According to phonons alone in PBEsol, at 300 K, tetragonal BePt2 (I4/mmm, #139) has an electron mean free path λ (300 K) of 17.7 nm.